According to r2SCAN+rVV10, K2AsBr5 in I4mm has a m<sub>h</sub>* (ab plane) of 1.5 m0 and an effective hole mass along the crystallographic c axis of 47 m0. According to DFT-r2SCAN, Cs3IrF7 in P4/mbm has an effective hole mass along the crystallographic c axis of 26 m0. At the r2SCAN+U+rVV10 level, Br<sub>3</sub>CrIn in P2<sub>1</sub>/c shows an effective mass of holes in a direction inclined at 9° to [10−1] of 4.5 m0, a m<sub>h</sub> at 32° to the (100) plane normal of 9.2 m0 and a hole effective mass along the b axis of 12 m0. According to r2SCAN+U, Ag<sub>2</sub>CoF<sub>7</sub>Ga in Imma has an a-axis hole mass m<sub>h</sub>,a of 4.9 m0, an effective hole mass along the crystallographic c axis of 9.4 m0 and a hole effective mass along the b axis of 16 m0. According to DFT-r2SCAN, F<sub>8</sub>H<sub>2</sub>Na<sub>2</sub>Rh in C2/m has an effective hole mass along a direction tilted 7° from the c axis of 8.4 m0, a hole effective mass along the b axis of 22 m0 and a m<sub>h</sub> at 7° to the (100) plane normal of 31 m0. At the r2SCAN+rVV10 level, Cl<sub>6</sub>HgLiNp in P312 shows a m<sub>h</sub>* (ab plane) of 12 m0 and an effective hole mass along the crystallographic c axis of 9.1 m0. According to DFT-r2SCAN, O<sub>9</sub>P<sub>2</sub>Se<sub>2</sub> in Cc has a m<sub>h</sub> at 5° to the (100) plane normal of 1.7 m0, an effective hole mass along a direction tilted 5° from the c axis of 2.0 m0 and a hole effective mass along the b axis of 2.4 m0. According to DFT-r2SCAN, Mg<sub>2</sub>SSe<sub>2</sub>Zn in Cmc2<sub>1</sub> has an effective hole mass along the crystallographic c axis of 0.58 m0, a hole effective mass along the b axis of 2.1 m0 and an a-axis hole mass m<sub>h</sub>,a of 2.2 m0. According to r2SCAN+U, CrLi<sub>5</sub>O<sub>4</sub> in P2/m has a hole mass 2° off the ab-plane normal of 5.6 m0, a hole effective mass along the b axis of 6.7 m0 and a m* of holes at 2° from the a-axis of 21 m0. At the r2SCAN+rVV10 level, CeK<sub>2</sub>PuS<sub>4</sub> in P2/m shows a hole effective mass along the b axis of 20 m0. According to DFT-r2SCAN, Ag<sub>2</sub>HgO<sub>2</sub> in P4<sub>3</sub>2<sub>1</sub>2 has a m<sub>h</sub>* (ab plane) of 5.5 m0 and an effective hole mass along the crystallographic c axis of 1.5 m0. At the DFT-r2SCAN level, F<sub>7</sub>Fr<sub>3</sub>Sr<sub>2</sub> in I4/mmm shows a m<sub>h</sub>* (ab plane) of 5.9 m0 and an effective hole mass along the crystallographic c axis of 24 m0. At the r2SCAN+rVV10 level, AgCl<sub>5</sub>CsY in C2/c shows a m<sub>h</sub> at 4° to the (100) plane normal of 1.8 m0, a hole effective mass along the b axis of 2.8 m0 and an effective hole mass along a direction tilted 4° from the c axis of 4.1 m0. At the DFT-r2SCAN level, Ca2InRhO6 in P21/c shows an effective mass of holes in a direction inclined at 26° to [101] of 3.0 m0, a hole effective mass along the b axis of 4.1 m0 and an effective mass of holes in a direction inclined at 9° to [10−1] of 10 m0. At the r2SCAN+rVV10 level, Fr<sub>2</sub>I<sub>4</sub>Se in I4/mmm shows a m<sub>h</sub>* (ab plane) of 4.8 m0 and an effective hole mass along the crystallographic c axis of 30 m0. According to r2SCAN+rVV10, C<sub>10</sub>H<sub>18</sub>N<sub>2</sub>O<sub>2</sub> in P-1 has an effective hole mass along a direction tilted 19° from the c axis of 7.6 m0. At the DFT-r2SCAN level, LaO<sub>6</sub>Rh<sub>2</sub> in P-31m shows a m<sub>h</sub>* (ab plane) of 1.3 m0 and an effective hole mass along the crystallographic c axis of 44 m0. According to r2SCAN+rVV10, Ba3P2S8 in R-3m has a m<sub>h</sub>* (ab plane) of 1.9 m0 and an effective hole mass along the crystallographic c axis of 1.4 m0. At the DFT-r2SCAN level, Br<sub>3</sub>Cu<sub>3</sub>P<sub>4</sub>S<sub>3</sub> in Pnma shows an a-axis hole mass m<sub>h</sub>,a of 0.77 m0, a hole effective mass along the b axis of 1.6 m0 and an effective hole mass along the crystallographic c axis of 2.3 m0. According to DFT-r2SCAN, AgAl<sub>2</sub>AsO<sub>6</sub> in C2/c has an effective mass of holes in a direction inclined at 10° to [101] of 12 m0, a hole effective mass along the b axis of 17 m0 and an effective mass of holes in a direction inclined at 14° to [10−1] of 20 m0. At the r2SCAN+rVV10 level, AsBa<sub>2</sub>N<sub>2</sub> in C2/m shows an effective hole mass along a direction tilted 10° from the c axis of 1.1 m0, a m<sub>h</sub> at 10° to the (100) plane normal of 1.9 m0 and a hole effective mass along the b axis of 2.1 m0. At the DFT-r2SCAN level, MnS<sub>6</sub>Y<sub>3</sub> in Cmc2<sub>1</sub> shows a hole effective mass along the b axis of 4.3 m0, an effective hole mass along the crystallographic c axis of 12 m0 and an a-axis hole mass m<sub>h</sub>,a of 41 m0. At the DFT-r2SCAN level, Cl<sub>3</sub>NdO<sub>12</sub> in P6<sub>3</sub>/m shows a m<sub>h</sub>* (ab plane) of 31 m0 and an effective hole mass along the crystallographic c axis of 6.6 m0. At the r2SCAN+rVV10 level, Cs2SrZn2S4 in C2/m shows a hole effective mass along the b axis of 0.47 m0 and an effective mass of holes in a direction inclined at 30° to [101] of 12 m0. According to r2SCAN+rVV10, AcCsMnS<sub>4</sub> in P2<sub>1</sub>/m has a m* of holes at 4° from the a-axis of 5.1 m0 and a hole effective mass along the b axis of 28 m0. At the DFT-r2SCAN level, Li<sub>2</sub>O<sub>4</sub>PbRb<sub>2</sub> in C2/m shows a m* of holes at 4° from the a-axis of 1.8 m0, a hole effective mass along the b axis of 5.3 m0 and a hole mass 4° off the ab-plane normal of 5.5 m0. According to DFT-r2SCAN, K<sub>3</sub>O<sub>3</sub>Tc in Cmcm has an effective hole mass along the crystallographic c axis of 14 m0. According to r2SCAN+U, RaCr(AsO4)2 in C2/m has a hole effective mass along the b axis of 7.0 m0, a m<sub>h</sub> at 8° to the (100) plane normal of 9.8 m0 and an effective hole mass along a direction tilted 8° from the c axis of 36 m0. At the r2SCAN+U level, K2CeMnO4 in P2/m shows an effective mass of holes in a direction inclined at 3° to [10−1] of 3.4 m0, a hole effective mass along the b axis of 7.4 m0 and an effective mass of holes in a direction inclined at 10° to [101] of 17 m0. According to r2SCAN+U+rVV10, Mn<sub>2</sub>O<sub>9</sub>V in P2<sub>1</sub> has an a-axis hole mass m<sub>h</sub>,a of 1.8 m0 and a hole effective mass along the b axis of 46 m0. According to r2SCAN+U, FeAuO4 in I41md has a m<sub>h</sub>* (ab plane) of 1.5 m0 and an effective hole mass along the crystallographic c axis of 2.5 m0. At the r2SCAN+U level, CoF<sub>7</sub>MgNa<sub>2</sub> in Imma shows an a-axis hole mass m<sub>h</sub>,a of 20 m0.